Relaxed structures from a DFT study of the Sb vacancy at the Al core of the 30° Shockley partial in AlSb (F-43m)

They can include metastable forms and reference structures, such as a clean host or a free molecule. Learned potentials proposed many of the starting structures, and made any amorphous part.

The defect in the perfect supercell (Al288Sb287, charge +1), relaxed in r2SCAN:
575
Lattice="22.7057 -21.4071 0 22.7057 21.4071 0 0 0 17.4789" pbc="T T T"
Sb 22.704 -18.734 0.002
Al 25.227 -17.845 0.004
Sb 17.653 -15.17 0.001
Sb 25.218 -15.172 0.005
Al 20.176 -14.274 0.003
Al 27.739 -14.287 0.011
Sb 12.612 -11.599 0.001
Sb 20.174 -11.597 0.004
Sb 27.711 -11.618 0.017
Al 15.133 -10.703 0.002
Al 22.697 -10.706 0.005
Al 30.217 -10.731 0.016
Sb 15.136 -8.027 0.002
Sb 22.703 -8.03 0.002
Al 10.093 -7.135 0.002
Al 17.657 -7.131 0.003
Al 25.226 -7.141 0.001
Sb 10.093 -4.458 0.002
Sb 17.657 -4.454 0.003
Sb 40.373 -4.456 0.001
Al 5.052 -3.566 0.001
Al 12.614 -3.562 0.003
Al 20.18 -3.565 0.002
Al 35.271 -3.614 0.009
Sb 5.05 -0.889 0.003
Sb 12.613 -0.884 0.005
Sb 20.179 -0.889 0.003
Sb 42.892 -0.892 -0.001
Al 0.006 -0.001 0
Al 7.572 0.006 0.004
Al 15.132 0.016 0.005
Al 22.702 0 -0.001
Al 37.833 -0.02 -0.001
Sb 7.569 2.684 0.007
Sb 15.129 2.697 0.007
Sb 22.703 2.675 0.003
Al 10.09 3.579 0.009
Al 17.656 3.573 0.007
Al 25.227 3.563 -0.001
Al 40.359 3.56 0
Sb 17.657 6.249 0.012
Sb 25.228 6.239 0.001
Sb 10.085 6.259 0.017
Al 20.182 7.134 0.006
Al 27.753 7.126 -0.001
Al 35.317 7.131 -0.001
Al 12.589 7.187 0
Sb 20.183 9.811 0.008
Sb 27.753 9.804 0.001
Sb 12.567 9.884 0.01
Al 15.119 10.666 0.014
Al 22.709 10.701 0.003
Al 30.275 10.7 0
Sb 22.711 13.377 0.001
Sb 30.276 13.377 0.001
Al 17.696 14.281 0.004
Al 25.236 14.27 0
Sb 25.235 16.946 0
Sb 15.155 13.35 0.058
Sb 34.053 -8.071 2.11
Al 29.057 -7.155 2.15
Al 31.593 -3.709 2.069
Sb 31.562 -0.998 2.131
Al 21.443 -17.84 2.186
Sb 21.439 -15.165 2.188
Sb 29.008 -15.167 2.196
Al 16.393 -14.274 2.185
Al 23.962 -14.274 2.191
Sb 16.393 -11.597 2.187
Sb 23.953 -11.598 2.193
Sb 31.534 -11.597 2.192
Al 11.351 -10.705 2.185
Al 18.915 -10.701 2.188
Al 26.473 -10.71 2.199
Sb 11.353 -8.028 2.186
Sb 18.918 -8.024 2.188
Sb 26.519 -8.036 2.166
Al 13.875 -7.133 2.187
Al 21.442 -7.135 2.186
Al 36.55 -7.136 2.212
Sb 6.311 -4.461 2.186
Sb 13.874 -4.455 2.188
Sb 21.442 -4.459 2.186
Sb 29.033 -4.486 2.155
Sb 36.586 -4.467 2.175
Al 8.833 -3.565 2.187
Al 16.395 -3.558 2.188
Al 23.964 -3.569 2.18
Al 39.107 -3.567 2.185
Sb 1.264 -0.894 2.186
Sb 8.831 -0.888 2.189
Sb 16.393 -0.88 2.19
Sb 23.964 -0.894 2.183
Sb 39.106 -0.895 2.181
Al 3.788 -0.001 2.188
Al 11.352 0.008 2.191
Al 18.917 0.005 2.189
Al 26.488 -0.007 2.176
Al 34.052 -0.023 2.169
Al 41.63 0 2.183
Sb 3.783 2.674 2.189
Sb 11.35 2.686 2.193
Sb 18.916 2.681 2.193
Sb 26.489 2.669 2.182
Sb 34.056 2.655 2.175
Sb 41.625 2.674 2.184
Al 6.306 3.565 2.194
Al 13.866 3.595 2.19
Al 21.441 3.568 2.188
Al 29.015 3.553 2.177
Al 36.577 3.558 2.18
Sb 21.442 6.244 2.192
Sb 29.014 6.23 2.183
Sb 36.577 6.235 2.183
Sb 13.858 6.28 2.188
Al 8.821 7.138 2.204
Al 16.392 7.136 2.197
Al 23.966 7.132 2.187
Al 31.534 7.129 2.182
Sb 16.393 9.813 2.203
Sb 23.967 9.808 2.188
Sb 31.534 9.806 2.185
Al 18.92 10.698 2.192
Al 26.492 10.698 2.186
Sb 18.928 13.375 2.194
Sb 26.493 13.375 2.186
Al 21.454 14.272 2.185
Al 29.016 14.27 2.186
Sb 21.45 16.947 2.184
Al 23.975 17.838 2.185
Al 11.368 10.676 2.254
Al 32.792 -7.152 4.305
Sb 32.806 -4.484 4.327
Al 27.765 -3.581 4.343
Al 30.294 -0.055 4.319
Sb 30.284 2.631 4.345
Sb 22.704 -18.733 4.371
Al 25.227 -17.842 4.374
Sb 17.657 -15.164 4.37
Sb 25.223 -15.166 4.375
Al 20.179 -14.27 4.372
Al 27.745 -14.277 4.378
Sb 12.612 -11.599 4.37
Sb 20.175 -11.594 4.374
Sb 27.745 -11.602 4.377
Al 15.133 -10.702 4.371
Al 22.697 -10.703 4.376
Al 30.27 -10.719 4.373
Sb 15.136 -8.025 4.372
Sb 22.716 -8.027 4.364
Sb 30.277 -8.043 4.356
Al 10.092 -7.135 4.371
Al 17.657 -7.128 4.373
Al 25.244 -7.14 4.351
Sb 10.092 -4.459 4.372
Sb 25.239 -4.466 4.356
Sb 40.371 -4.461 4.365
Sb 17.655 -4.449 4.375
Al 5.05 -3.57 4.371
Al 12.614 -3.562 4.373
Al 20.179 -3.563 4.371
Al 35.32 -3.572 4.354
Sb 5.047 -0.895 4.373
Sb 12.612 -0.885 4.376
Sb 20.178 -0.887 4.374
Sb 27.759 -0.907 4.352
Sb 35.322 -0.898 4.357
Sb 42.891 -0.892 4.368
Al 0.004 0 4.37
Al 7.569 -0.002 4.375
Al 15.131 0.016 4.375
Al 22.702 0 4.368
Al 37.843 0 4.364
Sb 7.566 2.674 4.378
Sb 15.126 2.696 4.378
Sb 22.701 2.676 4.373
Sb 37.842 2.674 4.366
Al 10.087 3.567 4.381
Al 17.654 3.572 4.379
Al 25.226 3.563 4.367
Al 32.795 3.556 4.358
Al 40.365 3.568 4.369
Sb 10.086 6.242 4.385
Sb 17.653 6.248 4.383
Sb 25.226 6.239 4.372
Sb 32.796 6.232 4.364
Al 12.61 7.124 4.4
Al 20.178 7.135 4.377
Al 27.752 7.126 4.367
Al 35.317 7.131 4.367
Sb 12.618 9.793 4.433
Sb 20.179 9.811 4.379
Sb 27.751 9.803 4.371
Al 15.132 10.695 4.393
Al 22.705 10.7 4.373
Al 30.273 10.699 4.37
Sb 15.139 13.372 4.372
Sb 22.708 13.376 4.372
Sb 30.275 13.376 4.371
Al 17.66 14.273 4.372
Al 25.233 14.267 4.37
Sb 25.233 16.943 4.37
Al 20.19 17.841 4.368
Sb 26.49 -8.032 6.546
Sb 34.062 -8.036 6.508
Al 21.45 -7.133 6.549
Al 29.009 -7.139 6.533
Al 36.58 -7.134 6.548
Sb 29.015 -4.466 6.537
Sb 36.588 -4.461 6.536
Al 23.971 -3.57 6.542
Al 31.534 -3.575 6.508
Al 39.11 -3.562 6.546
Sb 23.97 -0.895 6.548
Sb 31.541 -0.904 6.53
Sb 39.108 -0.889 6.548
Al 26.494 -0.009 6.539
Al 34.059 0.001 6.537
Sb 26.492 2.666 6.547
Sb 34.059 2.674 6.545
Al 29.021 3.541 6.533
Al 36.581 3.569 6.549
Sb 29.017 6.222 6.546
Al 31.535 7.127 6.55
Al 21.445 -17.838 6.556
Sb 21.441 -15.162 6.557
Sb 29.009 -15.166 6.563
Al 16.397 -14.269 6.555
Al 23.963 -14.272 6.559
Sb 16.395 -11.593 6.557
Sb 23.962 -11.596 6.559
Sb 31.529 -11.601 6.566
Al 11.351 -10.705 6.554
Al 18.917 -10.699 6.558
Al 26.484 -10.708 6.558
Sb 11.353 -8.028 6.556
Sb 18.924 -8.022 6.554
Al 13.875 -7.131 6.557
Sb 6.31 -4.463 6.557
Sb 13.874 -4.453 6.559
Sb 21.447 -4.458 6.552
Al 8.832 -3.568 6.558
Al 16.393 -3.551 6.561
Sb 1.264 -0.893 6.555
Sb 8.83 -0.892 6.56
Sb 16.388 -0.87 6.567
Al 3.787 -0.001 6.557
Al 11.351 0.003 6.563
Al 18.916 0.007 6.56
Al 41.632 0.003 6.552
Sb 3.783 2.674 6.559
Sb 11.35 2.68 6.567
Sb 18.913 2.684 6.566
Sb 41.628 2.677 6.553
Al 6.305 3.565 6.562
Al 13.872 3.572 6.576
Al 21.438 3.569 6.559
Sb 13.871 6.247 6.588
Sb 21.437 6.245 6.564
Sb 36.58 6.243 6.553
Al 8.825 7.13 6.569
Al 16.393 7.135 6.572
Al 23.963 7.131 6.557
Sb 16.396 9.813 6.577
Sb 23.962 9.808 6.561
Sb 31.535 9.804 6.553
Al 11.343 10.697 6.599
Al 18.92 10.702 6.567
Al 26.489 10.695 6.557
Sb 18.923 13.378 6.555
Sb 26.492 13.373 6.556
Al 21.448 14.272 6.555
Al 29.015 14.268 6.556
Sb 21.451 16.947 6.551
Al 23.975 17.838 6.554
Sb 22.707 -18.73 8.741
Al 25.23 -17.839 8.743
Sb 17.659 -15.161 8.74
Sb 25.225 -15.163 8.744
Al 20.181 -14.268 8.742
Al 27.748 -14.275 8.746
Sb 12.612 -11.596 8.74
Sb 20.18 -11.592 8.742
Sb 27.745 -11.598 8.745
Al 15.134 -10.701 8.741
Al 22.703 -10.703 8.743
Al 30.266 -10.712 8.744
Sb 15.138 -8.024 8.741
Sb 22.705 -8.027 8.739
Sb 30.271 -8.034 8.723
Al 10.093 -7.135 8.742
Al 17.66 -7.128 8.739
Al 25.226 -7.135 8.728
Al 32.781 -7.125 8.674
Sb 10.093 -4.458 8.744
Sb 17.659 -4.451 8.741
Sb 25.228 -4.461 8.732
Sb 32.801 -4.456 8.702
Sb 40.377 -4.456 8.727
Al 5.051 -3.569 8.741
Al 12.614 -3.56 8.745
Al 20.183 -3.564 8.738
Al 27.747 -3.569 8.718
Al 35.32 -3.552 8.704
Sb 5.048 -0.893 8.742
Sb 12.612 -0.882 8.75
Sb 20.182 -0.888 8.741
Sb 27.751 -0.896 8.729
Sb 35.324 -0.884 8.724
Sb 42.894 -0.889 8.736
Al 0.007 0.002 8.739
Al 7.57 0.002 8.745
Al 22.706 -0.002 8.735
Al 30.273 -0.008 8.714
Al 37.848 0.007 8.729
Sb 7.567 2.678 8.747
Sb 22.706 2.674 8.74
Sb 30.277 2.666 8.729
Sb 37.844 2.68 8.735
Al 25.23 3.561 8.734
Al 32.798 3.564 8.731
Al 40.368 3.572 8.738
Sb 25.229 6.237 8.739
Sb 32.797 6.239 8.736
Al 27.756 7.119 8.734
Al 35.319 7.135 8.738
Sb 27.754 9.798 8.738
Al 22.701 10.7 8.747
Al 30.275 10.698 8.739
Sb 15.14 13.378 8.732
Sb 22.707 13.376 8.74
Sb 30.276 13.375 8.74
Al 17.665 14.277 8.735
Al 25.233 14.268 8.741
Sb 25.233 16.944 8.739
Al 20.196 17.844 8.734
Al 15.129 0.026 8.759
Sb 15.12 2.71 8.778
Al 10.088 3.572 8.751
Al 17.651 3.576 8.754
Sb 10.087 6.248 8.756
Sb 17.648 6.253 8.762
Al 12.608 7.145 8.773
Al 20.175 7.136 8.752
Sb 12.604 9.822 8.796
Sb 20.172 9.813 8.757
Al 15.129 10.7 8.761
Al 21.448 -17.836 10.926
Sb 21.443 -15.16 10.927
Sb 29.009 -15.16 10.934
Al 16.397 -14.27 10.925
Al 23.966 -14.271 10.93
Sb 16.395 -11.594 10.926
Sb 23.963 -11.595 10.929
Sb 31.529 -11.591 10.934
Al 11.352 -10.705 10.925
Al 18.917 -10.7 10.926
Al 26.486 -10.709 10.93
Sb 11.354 -8.028 10.926
Sb 18.92 -8.023 10.926
Sb 26.479 -8.032 10.921
Sb 34.089 -8.043 10.865
Al 13.876 -7.133 10.926
Al 21.443 -7.133 10.924
Al 28.992 -7.128 10.888
Al 36.595 -7.09 10.895
Sb 6.312 -4.459 10.926
Sb 13.876 -4.455 10.928
Sb 21.443 -4.458 10.924
Sb 29.007 -4.458 10.912
Sb 36.602 -4.433 10.884
Al 8.834 -3.562 10.928
Al 16.397 -3.559 10.928
Al 23.965 -3.568 10.919
Al 31.52 -3.558 10.87
Al 39.13 -3.55 10.907
Sb 1.266 -0.891 10.925
Sb 8.833 -0.884 10.931
Sb 16.396 -0.881 10.933
Sb 23.966 -0.893 10.922
Sb 31.538 -0.889 10.909
Sb 39.112 -0.881 10.915
Al 3.789 0.002 10.927
Al 11.354 0.015 10.935
Al 18.92 0.004 10.928
Al 26.489 -0.004 10.917
Al 34.062 0.002 10.909
Al 41.638 0.008 10.92
Sb 3.785 2.678 10.929
Sb 11.35 2.696 10.941
Sb 18.919 2.681 10.933
Sb 26.491 2.67 10.921
Sb 34.059 2.675 10.918
Sb 41.63 2.681 10.923
Al 6.308 3.571 10.932
Al 21.444 3.566 10.927
Al 29.016 3.552 10.921
Al 36.582 3.569 10.92
Sb 21.444 6.243 10.93
Sb 29.015 6.23 10.923
Sb 36.58 6.243 10.923
Al 8.824 7.138 10.939
Al 16.38 7.147 10.947
Al 23.968 7.13 10.925
Al 31.536 7.129 10.923
Sb 23.969 9.807 10.927
Sb 31.535 9.806 10.924
Al 18.905 10.702 10.944
Al 26.494 10.696 10.923
Sb 18.925 13.379 10.918
Sb 26.495 13.373 10.924
Al 21.454 14.274 10.925
Al 29.017 14.27 10.925
Sb 21.452 16.948 10.92
Al 23.977 17.841 10.924
Al 13.856 3.63 10.965
Sb 13.834 6.329 11.005
Sb 16.37 9.824 10.96
Al 11.349 10.683 11.002
Al 32.571 -6.989 12.725
Sb 22.708 -18.729 13.112
Al 25.232 -17.837 13.114
Sb 17.657 -15.163 13.11
Sb 25.227 -15.162 13.116
Al 20.18 -14.27 13.111
Al 27.75 -14.272 13.12
Sb 12.612 -11.599 13.11
Sb 20.176 -11.594 13.111
Sb 27.744 -11.596 13.121
Al 15.134 -10.703 13.111
Al 22.698 -10.704 13.112
Al 30.275 -10.743 13.132
Sb 30.213 -8.058 13.117
Sb 15.136 -8.026 13.111
Sb 22.704 -8.028 13.11
Al 10.093 -7.135 13.111
Al 17.658 -7.131 13.111
Al 25.225 -7.136 13.111
Sb 10.094 -4.457 13.112
Sb 17.657 -4.454 13.113
Sb 25.225 -4.462 13.105
Sb 32.806 -4.407 13.099
Sb 40.379 -4.45 13.097
Al 5.054 -3.564 13.111
Al 12.615 -3.562 13.113
Al 20.181 -3.565 13.11
Al 27.745 -3.57 13.104
Al 35.347 -3.554 13.056
Sb 5.053 -0.886 13.112
Sb 12.614 -0.884 13.116
Sb 20.181 -0.889 13.112
Sb 27.75 -0.898 13.104
Sb 35.322 -0.886 13.101
Sb 42.895 -0.887 13.107
Al 0.009 0.004 13.11
Al 7.574 0.013 13.115
Al 15.133 0.016 13.117
Al 22.704 -0.001 13.108
Al 30.276 -0.025 13.109
Al 37.849 0.005 13.099
Sb 7.574 2.693 13.118
Sb 15.13 2.697 13.124
Sb 22.705 2.675 13.111
Sb 30.278 2.653 13.107
Sb 37.843 2.677 13.106
Al 10.095 3.596 13.125
Al 17.657 3.574 13.118
Al 25.228 3.563 13.107
Al 32.796 3.559 13.106
Al 40.367 3.569 13.108
Sb 25.229 6.239 13.11
Sb 32.796 6.235 13.108
Sb 10.091 6.282 13.132
Sb 17.655 6.251 13.121
Al 20.182 7.133 13.116
Al 27.754 7.126 13.108
Al 35.318 7.132 13.109
Sb 20.184 9.811 13.117
Sb 27.753 9.803 13.109
Al 15.08 10.683 13.149
Al 22.709 10.701 13.112
Al 30.275 10.7 13.109
Sb 15.15 13.364 13.062
Sb 22.712 13.378 13.108
Sb 30.277 13.377 13.11
Al 17.696 14.288 13.107
Al 25.237 14.27 13.109
Sb 25.236 16.947 13.109
Al 20.203 17.847 13.105
Al 12.566 7.296 13.2
Sb 12.486 10.038 13.339
Al 21.444 -17.84 15.296
Sb 21.438 -15.164 15.297
Sb 29.03 -15.131 15.306
Al 16.395 -14.273 15.295
Al 23.961 -14.275 15.3
Sb 16.394 -11.597 15.296
Sb 23.955 -11.599 15.298
Sb 31.562 -11.523 15.337
Al 11.351 -10.705 15.295
Al 18.916 -10.702 15.297
Al 26.476 -10.713 15.305
Sb 11.353 -8.028 15.296
Sb 18.919 -8.026 15.296
Sb 26.486 -8.037 15.295
Al 13.875 -7.133 15.296
Al 21.442 -7.135 15.296
Al 29.002 -7.138 15.332
Al 36.987 -6.998 15.304
Sb 6.312 -4.459 15.295
Sb 13.875 -4.456 15.298
Sb 21.441 -4.459 15.295
Sb 29.011 -4.469 15.285
Sb 36.573 -4.41 15.282
Al 8.834 -3.564 15.297
Al 16.396 -3.559 15.297
Al 23.963 -3.569 15.292
Al 31.543 -3.618 15.334
Al 39.143 -3.555 15.286
Sb 1.27 -0.887 15.294
Sb 8.832 -0.886 15.299
Sb 16.394 -0.88 15.3
Sb 23.965 -0.894 15.293
Sb 31.544 -0.936 15.292
Sb 39.106 -0.885 15.289
Al 3.795 0.009 15.297
Al 11.353 0.01 15.3
Al 18.919 0.004 15.298
Al 26.487 -0.005 15.291
Al 34.054 -0.014 15.293
Al 41.636 0.002 15.292
Sb 3.795 2.688 15.299
Sb 11.351 2.69 15.304
Sb 18.919 2.68 15.301
Sb 26.49 2.669 15.292
Sb 34.057 2.662 15.29
Sb 41.625 2.675 15.294
Al 6.318 3.592 15.302
Al 13.866 3.597 15.304
Al 21.443 3.567 15.297
Al 29.015 3.553 15.291
Al 36.579 3.561 15.293
Sb 21.444 6.243 15.3
Sb 29.014 6.23 15.293
Sb 36.578 6.237 15.294
Sb 13.861 6.284 15.312
Al 16.395 7.14 15.308
Al 23.968 7.132 15.295
Al 31.535 7.129 15.293
Al 8.851 7.188 15.316
Sb 16.397 9.818 15.308
Sb 23.968 9.808 15.296
Sb 31.535 9.806 15.294
Al 18.925 10.699 15.302
Al 26.493 10.698 15.294
Sb 18.931 13.377 15.294
Sb 26.494 13.375 15.294
Al 21.459 14.275 15.293
Al 29.017 14.271 15.294
Sb 21.454 16.95 15.292
Al 23.98 17.843 15.293
Al 33.903 -10.159 15.574
Al 33.004 -7.614 17.119
Sb 30.342 -8.07 17.444
Sb 32.861 -4.776 17.36
Sb 25.226 -4.465 17.474
Al 27.748 -3.577 17.471
Sb 27.752 -0.902 17.472
Sb 35.31 -0.933 17.468
Al 30.28 -0.026 17.471
Sb 30.278 2.652 17.473
Sb 37.836 2.658 17.475
Al 32.795 3.558 17.474
Sb 32.796 6.234 17.476
Al 20.197 17.843 17.477
